K2TiF6 (Fm-3m): theory against experiment

Lattice constant a: calculated: HSE06 8.406 Å | expt.: 8.32 Å (cubic, high-temperature phase, above 300-350 C)